Computed values

r2SCAN run on orthorhombic CaNi2Si [Cmcm, #63] finished: imaginary part of the interband dielectric function averaged over 800–2500 nm = 18.9, average C_abs/V of a small sphere in water (λ = 700–1350 nm) = 5.9 μm² per μm³, average C_abs/V of a small sphere in water (λ = 400–700 nm) = 24.5 μm² per μm³